chromous oxide (P4₂/mmc)
functional: TASK
remark: doubtful
mean electron mass: 1.02 electron masses

C₂₈H₁₄O₆ (P2₁/c), pressure: 8 GPa
functional: DFT (LDA)
mean electron mass: 1.51 electron masses